Simulation summary

BaCu2GeS4 (space group P3121), As substituting for S (site 1 of 2), 1 in 36 by DFT (PBEsol) (remark: doubtful) => net magnetic moment of the simulation cell (spin only) 0.500 μB, highest spin moment of any atom 0.113 μB
CuH2O5Se (space group P-1, #2), neutral V_H center (site 2 of 2), 36 atoms/cell by hybrid DFT (HSE06) => computed HOMO-LUMO gap 1.716 eV, net magnetic moment of the simulation cell (spin only) 3 μB, highest spin moment of any atom 0.870 μB
LaRh9Sc2 (space group C2/m, #12), Co_Rh center (12-fold site), site fraction 1/27 by DFT (PBEsol) => substitution energy 0.40 eV
SnY4Zn3(10-10) (space group R-3m, #166), 7.3 Å slab by DFT (PBEsol) => surface energy γ 1.26 J/m2
Ta8Al (space group I4/mmm), neutral Ta vacancy (next to 1 Al and 13 Ta), 27-atom cell by r2SCAN+SOC => electronic density of states near the Fermi level (within about 0.4 eV) 0.938 states/eV per atom
Mg2GaHg5Te8 (space group P1), close pair by hybrid DFT (HSE06) => computed widest band gap in the vicinity of the Fermi level 0.366 eV, highest spin moment of any atom 0.000 μB
SnV(001) (space group I4/mmm, #139), 14.8 Å slab by BEEF-vdW => electronic density of states near the Fermi level (within about 0.2 eV) 0.650 states/eV per atom
ordered AlAs0.5Sb0.5 (space group Pm, #6), neutral V_Al center (site 3 of 6), 24 atoms/cell by DFT (r2SCAN) => mean radial shift ⟨Δr⟩ of the defect's first neighbours (negative if inward) -0.171 angstrom, greatest distance moved by any host atom 0.218 angstrom
CrIr3 (space group P63/mmc) by DFT (r2SCAN) => compression modulus 311 GPa
AlClO (space group Pca2_1, #29), two-dimensional crystal, 2 ML by DFT (LDA) => CBM effective mass 0.48 m₀
RhSnTe (space group P2_1/c, #14) by hybrid DFT (HSE06) (remark: doubtful: it includes the strain energy of another functional's geometry) => formation energy -0.68 eV atom⁻¹
O7V2Y2 (space group C2/m, #12), Cl_O center (site 3 of 3), site fraction 1/21 by r2SCAN0 => computed HOMO-LUMO gap 2.188 eV, net magnetic moment of the simulation cell (spin only) 7 μB, highest spin moment of any atom 1.456 μB